Calculated properties

crystal, space group, theory, result
GeOF2, Cc, HSE06 hybrid DFT, calculated energy band gap 5.01 eV
Tc2Pd4N (technetium palladium nitride), "R-3m, rhombohedral", r2SCAN meta-GGA, ρ_calc 11.36 g cm⁻³; cohesive energy 4.76 eV/atom; electronic density of states at the Fermi level N(EF) 1.049 per eV per atom